[r2SCAN meta-GGA] PdCo2Pt5Ni2 [#10]: longitudinal speed of sound in a polycrystal = 4.621 km/s, transverse speed of sound in a polycrystal = 2.357 km/s, elastic Debye temperature = 328.9 K